First-principles data

first transition state in the aqueous cleavage of the Nb-N bond of NbO(OH)2-NHNbO(OH)2 (a cluster model of the oxidised surface of a nitride of Nb) by H3PO4, 3 further explicit waters, etchant at 1 mol/L, a path on which the metal first binds the new group; at this point: Nb-O forms by B3LYP-D4/C-PCM → Nb–N_LG distance (LG: leaving group) 2.138 Å, imag. freq. (abs. value) 51 cm^-1, Nb···O distance for the bond being formed 3.374 Å, ∠(incoming group···central atom–leaving group) 94 °